First-principles data

Crystal; Case; Functional; Remark; Stable charge with the Fermi level at the VBM of amorphous HfO2 [e]; Stable charge with the Fermi level at the CBM of amorphous HfO2 [e]
O-vacancy defect near the interface of an amorphous HfO₂ film on amorphous SiO₂; layer: amorphous SiO₂, distance from interface 1: 3.1 Å, bonded atoms: 2 Si; TASK; "one site in one model; shallow levels aren't counted"; 2; -2